Calculations on the (10-10) surface of MoNiAs in P-62m (thickness t = 10.3 Å) with r2SCAN+rVV10 (remark: doubtful: it includes the strain energy of another functional's geometry) yield a surface energy σ of 2.15 J/m2.